First-principles data

Calculations on InAlO3 (R3c) (+1% biaxial strain in the (10-10) plane) with DFT-PBE (remark: doubtful) yield an orientationally averaged effective hole mass (harmonic average) of 2.632 m0.
With SevenNet-l3i5 (machine-learned potential), we obtain for Ni4AuCuSn2 (Amm2) (+1% uniaxial strain along [100]) a cell volume per atom of 14.3 A^3/atom.